Crystal; Space group; Case; Functional; Remark; Result
RuInGa2; P42/mnm; -; r2SCAN+rVV10; -; bulk modulus 113 GPa
trigonal Ge2N4Sc3; #164; -; r²SCAN; -; net moment 0.00 μB/atom
monoclinic Au16C18PSiZr36; #6; -; r²SCAN; -; "density 9.14 g/cm³; cohesive energy 6.40 eV/atom; states at Fermi level 0.70 per eV per atom"
Na9Ba10AgTe10F10; P-4; -; HSE06; -; calculated band gap with spin-orbit coupling 3.10 eV
monoclinic FeIr5La4; #12; -; r²SCAN; -; volume 21.8 Å³/atom
hexagonal Pt6Sb(10-11) surface; #176; -; r²SCAN; -; surface energy 0.88 J/m2
ScZr2N; R3m; dilute O solute; r²SCAN; -; "heat of solution of O on N's site -7.18 eV; heat of solution of O on N's site at saturation -0.27 eV; change of volume by one atom of O on N's site -2.1 Å³"
Zn19Sn(CN2)20; P1; -; r²SCAN; -; volume 13.2 Å³/atom
monoclinic CsS6Sc4; #10; -; r²SCAN; -; "surface energy of the lowest termination of the easiest face 0.20 J/m²; work function of the lowest termination of the easiest face 0.78 eV"
tetragonal InLaTe; #129; -; r2SCAN+rVV10, with faces that a learned potential relaxed and DFT didn't; -; formation energy of a 5 nm particle, from slabs that a learned potential relaxed and DFT didn't -1.018 eV per atom
tetragonal Al4As6SiZn(110) surface; #122; -; r²SCAN; -; ionization energy 5.51 eV
monoclinic Ag2Au3O10Sc5; #12; -; r²SCAN; -; calculated band gap 2.39 eV
Heusler Ag2InSc(211) surface; -; -; r²SCAN; -; surface energy 1.24 J/m2
orthorhombic S2Sc2Te; #43; -; r²SCAN; -; energy of formation -1.89 eV/atom
tetragonal AgCuSe4SiSr(100) surface; #82; -; r2SCAN+rVV10; -; ionization energy 4.94 eV
monoclinic GeS4Y4; #12; -; HSE06; -; calculated band gap 0.00 eV
monoclinic Cd8Hg3MoSe4Te8; #8; -; r2SCAN+rVV10; -; energy of formation -0.35 eV/atom
triclinic As31Cd8Mg8MoSeSn15; #1; -; r2SCAN+rVV10; the magnetic order is undecided; net moment 0.02 μB/atom
tetragonal Ni2Pt3(201) surface; #83; -; r²SCAN; -; surface energy 2.03 J/m2
tetragonal BeCu2SiTe4; #82; -; HSE06; -; calculated band gap 1.36 eV
La2MgPtO6; P21/c; -; HSE06; -; calculated band gap 3.95 eV
NaSnSb2; I-42d; -; r²SCAN; -; "density 5.13 g/cm³; energy above competing phases 192 meV/atom; cohesive energy 2.41 eV/atom; states at Fermi level 0.53 per eV per atom"
triclinic C8KNa7O16; #1; -; r2SCAN+rVV10; -; net moment 0.00 μB/atom
orthorhombic Li10Mg3N10Zn7; #21; -; r²SCAN; -; net moment 0.00 μB/atom
trigonal BaLa2NO2(01-12) surface; #164; -; r2SCAN+rVV10; -; surface energy 0.81 J/m2
monoclinic Gd3IrTe2; #11; -; r2SCAN+rVV10; -; "density 9.20 g/cm³; cohesive energy 5.57 eV/atom; states at Fermi level 0.382 per eV per atom"
Cs2NiTe2; Cmmm; (110) surface, no spin; r2SCAN+rVV10; -; ionization energy 2.77 eV
tetragonal CoSn2 (cobalt distannide); #140; -; r²SCAN; -; "density 9.04 g/cm³; energy above competing phases 112 meV/atom; cohesive energy 3.64 eV/atom; states at Fermi level 0.29 per eV per atom"
trigonal AlAuO5Y2; #157; -; r2SCAN, averaged at 300 K, over all directions; -; mean hole mass 1.11 mₑ
trigonal HgO6Sb2(0001) surface; #162; -; r2SCAN+rVV10; may be polar; surface energy 1.48 J/m2
orthorhombic FO3VZn; #29; -; r2SCAN+rVV10; -; "density 4.98 g/cm³; energy above competing phases -2 meV/atom; cohesive energy 5.11 eV/atom"
orthorhombic Ga3Ir2La; #63; -; r²SCAN; -; "density 11.09 g/cm³; energy above competing phases 30 meV/atom; cohesive energy 5.20 eV/atom; states at Fermi level 0.43 per eV per atom"